DFT results

MgV2O4 (I41/amd), Nb substituting for V, 1 in 8 by HSE (remark: doubtful: it includes the strain energy of another functional's geometry) → substitution energy 1.41 eV
(100)-oriented tetragonal CoPrGe$_{3}$ surface (I4mm), 4.2 Å thick by GGA-PBEsol (remark: doubtful) → work function 4.35 eV
tetragonal Pt$_{2}$Zr$_{2}$Sr (I4/mmm), neutral vacancy on the Pt sublattice, 25-atom cell, chemical potentials of the pure elements by r²SCAN → formation energy 4.94 eV
IrGaO4 (I41md), neutral Ir vacancy, 24-atom cell, from the pure elements by HSE (remark: doubtful: it includes the strain energy of another functional's geometry) → formation energy 9.24 eV